Simulation summary

HSE06-D3(BJ)//r2SCAN+rVV10 predicts that the reaction O-H* + MoO2Cl2 → O-MoO2Cl* + HCl at a full inhibitor layer of (dimethylamino)trimethylsilane (bound by SiMe3(NMe2) + H* → SiC3H9* + C2H7N; 3.1 per nm²), less one molecule per cell, on hydroxylated monoclinic HfO2(-111), with 2.3 terminal OH and 2.3 bridging OH per nm² (1.31 nm² cell) (remark: not checked against measurements; a lower path may exist; the reference layer relaxed to a lower form; the top may be a constrained point on the way into the layer) has an ETS relative to the separated reactants of -0.35 eV and a transition-state energy difference between the inhibited and uninhibited surfaces (inhibited − uninhibited, each at its best site) of 1.65 eV.
optB88-vdW//r2SCAN+rVV10 gives Mo(CO)6 adsorbed on a full inhibitor layer of pyridine (bound by pyridine → C5H4N* + ½ H2; 4.5 per nm²), less one molecule per cell, on clean TiN(100) surface (1.78 nm² surface unit cell) (remark: not checked against measurements; its electronic state is in doubt) an E_ads of the molecule (negative = bound) of -0.66 eV.
transition-state theory on r2SCAN+rVV10 predicts that the reaction [C6H5FN]* + MoCl5 → Cl* + [C6H5FN]MoCl4* at a full inhibitor layer of FC6H4NH2 (bound by FC6H4NH2 → C6H5NF* + ½ H2; 2.7 per nm²) on clean W(110) (10 Pa gas pressure, 1.48 nm² cell) (remark: not checked against measurements; each molecule is taken to wait as the bound ion; from a constrained structure, not a true saddle; with estimated vibrations) has a log kb (base 10, backward reaction, s⁻¹) at 400 °C of 5.3.
transition-state theory on HSE06-D3(BJ)//r2SCAN+rVV10 gives bis(cyclopentadienyl)ruthenium adsorbed on β-Si3N4(0001) with Si-H and NH surface densities of 6.0 and 6.0 nm⁻² (1.50 nm² surface unit cell) (remark: not checked against measurements) an Arrhenius Ea for molecular desorption at 250 °C of 0.65 eV, a log10 k_des (k_des in s⁻¹) for desorption of the intact molecule at 150 °C of 8.8, a log10 k_des (k_des in s⁻¹) for desorption of the intact molecule at 250 °C of 10.3, a log10 k_des (k_des in s⁻¹) for desorption of the intact molecule at 350 °C of 11.3 and a log10 k_des (k_des in s⁻¹) for desorption of the intact molecule at 450 °C of 12.0.
transition-state theory on rev-vdW-DF2//r2SCAN+rVV10 predicts that the reaction [C4H11O3Si]H* + HfCl4 → [C4H11O3Si]HfCl3* + HCl at a full inhibitor layer of butyltrihydroxysilane (bound by Si(nBu)(OH)3 → SiC4H11O3* + ½ H2; 5.1 per nm²) on clean Ru(0001) (10 Pa gas pressure, 1.57 nm² cell) (remark: not checked against measurements; with estimated vibrations) has a log10 of the rate constant from the adsorbed state in s⁻¹ at 250 °C of -1.2.
transition-state theory on optB88-vdW//r2SCAN+rVV10 predicts that the reaction [C6H5O]* + Ru(tmm)(CO)3 → [C6H5O]Ru(tmm)(CO)2* + CO (Ru(tmm)(CO)3 = tricarbonyl(trimethylenemethane)ruthenium) at a full inhibitor layer of phenol (bound by phenol + OH* → C6H5O* + H2O; 4.1 per nm²), less one molecule per cell, on amorphous SiO2 with 4.1 OH per nm² (1.45 nm² cell, gas at 10 Pa) (remark: not checked against measurements; from a constrained structure, not a true saddle; one patch of a glass that a learned potential made; the slab has a lower form; with estimated vibrations) has an Ea(from adsorbed state, 250 °C) in the Arrhenius rate law of 2.38 eV, a log10 of the rate constant from the adsorbed state in s⁻¹ at 250 °C of -11.0, a log kb (base 10, backward reaction, s⁻¹) at 250 °C of 11.1 and a log10 of the reactive sticking probability at 250 °C of -21.9.
transition-state theory on optB88-vdW//r2SCAN+rVV10 gives the reaction Mo(CO)6 → Mo(CO)6* (between the inhibitors) at a full inhibitor layer of C6H6 (bound by C6H6 → C6H5* + ½ H2; 2.6 per nm²) on clean Mo(110) (10 Pa gas pressure, 1.54 nm² cell) (remark: not checked against measurements; from a constrained structure, not a true saddle; the inhibitors move aside, over an unknown barrier; the top is only an upper limit; the top may be a constrained point on the way into the layer; with estimated vibrations) a log10 of the net rate per site in s⁻¹ at 150 °C, ignoring competing reactions of -3.2, a log10 of the net rate per site in s⁻¹ at 250 °C, ignoring competing reactions of -3.2 and a log10 of the net rate per site in s⁻¹ at 350 °C, ignoring competing reactions of -3.2.
transition-state theory on r2SCAN+rVV10 predicts that MoO2Cl2 adsorbed on a full inhibitor layer of butanethiol (bound by BuSH → C4H9S* + ½ H2; 6.1 per nm²), less one molecule per cell, on bare Cu(111) (1.48 nm² cell) (remark: not checked against measurements; the inhibitors move aside, over an unknown barrier; with estimated vibrations) has a log10 of the pre-exponential factor for molecular desorption in s⁻¹ at 400 °C of 17.4 and a log10 k_des (k_des in s⁻¹) for desorption of the intact molecule at 550 °C of 10.0.
transition-state theory on optB88-vdW//r2SCAN+rVV10 gives the reaction C7H18NO3Si* + H* → C7H19NO3Si at a full inhibitor layer of (3-aminopropyl)triethoxysilane (bound by APTES + H* → SiC7H18NO2* + C2H6O; 0.9 per nm²) on amorphous Al2O3 with 7.2 OH per nm² (1.11 nm² cell) (remark: r2SCAN+rVV10 missed its lab check on layers' densities and losses; one patch of a glass that a learned potential made; the slab has a lower form) a forward activation energy from the Arrhenius equation at 250 °C of 0.67 eV, a 250 °C rate constant in the forward direction, as log10(k/s⁻¹) of 6.7, a log kb (base 10, backward reaction, s⁻¹) at 250 °C of 10.8, an Ea for desorption of the gaseous product (Arrhenius, 250 °C) of 2.04 eV and a log10 k_des (k_des in s⁻¹) for the gaseous product at 250 °C of 0.0.